DFT results

crystal; system; functional; remark; initial-state O 1s core-level binding energy shift relative to the O average in the defect-free film [eV]; initial-state contribution to the O 1s binding energy shift, referenced to the same atom with no defect present [eV]
InGaZnO4 with an amorphous structure; "O atom (bonded to 1 In, 1 Ga and 1 Zn; 2.93 Å from the defect) at interstitial H (charge +1; as a hydroxyl; nearest metals In at 2.5 Å, Ga at 2.6 Å, Ga at 2.7 Å, Zn at 2.7 Å and In at 3.0 Å)"; r²SCAN; "not checked against measurements; a learned potential made the glass; without the cell's charged background, about 0.2 eV higher per unit of positive charge; with the core hole its sign may differ"; -0.39; 0.40
amorphous In-Ga-Zn oxide (In:Ga:Zn = 10:1:1); "O atom (bonded to 3 In; 2.53 Å from the defect) at an O vacancy holding two H (charge +2; as one H on metal and a hydroxyl; the missing O was bonded to 3 In; nearest metals In at 1.8 Å, In at 2.3 Å, In at 2.3 Å, In at 3.2 Å and In at 3.6 Å)"; r²SCAN; "not checked against measurements; a learned potential made the glass; without the cell's charged background, about 0.2 eV higher per unit of positive charge; with the core hole its sign may differ"; 0.48; 0.23
amorphous In-Zn mixed oxide with a molar In-to-Zn ratio of 1:1; "O atom (bonded to 2 In and 1 Zn; 1.80 Å from the defect) at an O vacancy holding one H (charge +1; as H on metal; the missing O was bonded to 3 In and 1 Zn; nearest metals In at 2.0 Å, In at 2.3 Å, In at 2.5 Å, Zn at 2.6 Å and Zn at 2.6 Å)"; r²SCAN; "not checked against measurements; a learned potential made the glass; without the cell's charged background, about 0.2 eV higher per unit of positive charge; with the core hole its sign may differ"; -0.39; -0.35
amorphous InGaZnO_x (In/Ga/Zn molar ratio 2/1/1); "O atom (bonded to 3 In and 1 Ga; 2.56 Å from the defect) at an O vacancy (charge 0; the missing O was bonded to 2 In, 1 Ga and 1 Zn; nearest metals Zn at 1.4 Å, In at 2.3 Å, In at 2.4 Å, Ga at 2.4 Å and Zn at 3.5 Å)"; r²SCAN; "not checked against measurements; a learned potential made the glass; it may ionize in a larger cell; with the core hole its sign may differ"; 0.83; 0.45
amorphous InGaZnO_x (In/Ga/Zn molar ratio 1/3/2); "O atom (bonded to 2 Ga and 1 Zn; 2.68 Å from the defect) at an O vacancy holding one H (charge +1; as H on metal; the missing O was bonded to 1 In and 2 Ga; nearest metals Ga at 1.9 Å, Ga at 1.9 Å, In at 2.7 Å, Zn at 3.4 Å and In at 3.5 Å)"; r²SCAN; "not checked against measurements; a learned potential made the glass; without the cell's charged background, about 0.2 eV higher per unit of positive charge; with the core hole its sign may differ"; 0.27; 0.16
amorphous InGaZnO_x (In/Ga/Zn molar ratio 3/2/1); "O atom (bonded to 1 In and 2 Ga; 2.78 Å from the defect) at interstitial H (charge -1; as H on metal; nearest metals Ga at 1.6 Å, In at 2.5 Å, In at 2.7 Å, Ga at 3.2 Å and Ga at 3.3 Å)"; r²SCAN; "not checked against measurements; a learned potential made the glass; usually not the lowest form at this charge; includes a lasting rearrangement of the glass; without the cell's charged background, about 0.2 eV higher per unit of positive charge; with the core hole its sign may differ"; -0.22; -0.35
amorphous InGaZnO_x (In/Ga/Zn molar ratio 1/2/1); "O atom (bonded to 3 Ga; 2.64 Å from the defect) at interstitial H (charge +1; as a hydroxyl; nearest metals Ga at 2.5 Å, Ga at 2.5 Å, In at 2.6 Å, Ga at 2.9 Å and Ga at 3.3 Å)"; r²SCAN; "not checked against measurements; a learned potential made the glass; without the cell's charged background, about 0.2 eV higher per unit of positive charge; with the core hole its sign may differ"; 0.30; 0.10
amorphous InGaZnO_x (In/Ga/Zn molar ratio 1/1/4); "O atom (bonded to 2 Ga and 1 Zn; to 1 Ga and 2 Zn without the defect; 2.17 Å from the defect) at an O vacancy holding two H (charge 0; as two H on metals; the missing O was bonded to 2 Ga and 1 Zn; nearest metals Zn at 1.9 Å, Ga at 1.9 Å, Ga at 2.1 Å, Ga at 3.0 Å and Ga at 3.1 Å)"; r²SCAN; "not checked against measurements; a learned potential made the glass; includes a lasting rearrangement of the glass; with the core hole its sign may differ"; -0.01; 0.33
amorphous In-Ga-Zn oxide (In:Ga:Zn = 3:1:2); "O atom (bonded to 3 In and 1 Zn; 2.97 Å from the defect) at an O vacancy (charge +2; the missing O was bonded to 2 In and 1 Ga; nearest metals Ga at 2.4 Å, In at 2.6 Å, Ga at 3.2 Å, In at 3.3 Å and Zn at 3.4 Å)"; r²SCAN; "not checked against measurements; a learned potential made the glass; without the cell's charged background, about 0.2 eV higher per unit of positive charge; with the core hole its sign may differ"; 0.63; 0.34
amorphous Ga2O3; "O atom (bonded to 4 Ga; to 3 Ga without the defect; 2.87 Å from the defect) at an O vacancy (charge +2; the missing O was bonded to 3 Ga; nearest metals Ga at 2.4 Å, Ga at 2.5 Å, Ga at 2.6 Å, Ga at 3.5 Å and Ga at 3.5 Å)"; r²SCAN; "not checked against measurements; a learned potential made the glass; includes a lasting rearrangement of the glass; without the cell's charged background, about 0.2 eV higher per unit of positive charge; with the core hole its sign may differ"; 0.13; 0.22
amorphous In-Zn mixed oxide with a molar In-to-Zn ratio of 1:2; "O atom (bonded to 1 In and 3 Zn; 3.46 Å from the defect) at interstitial H (charge +1; as a hydroxyl; nearest metals Zn at 2.5 Å, Zn at 2.6 Å, In at 2.6 Å, In at 2.6 Å and Zn at 2.8 Å)"; r²SCAN; "not checked against measurements; a learned potential made the glass; without the cell's charged background, about 0.2 eV higher per unit of positive charge; with the core hole its sign may differ"; 0.21; 0.11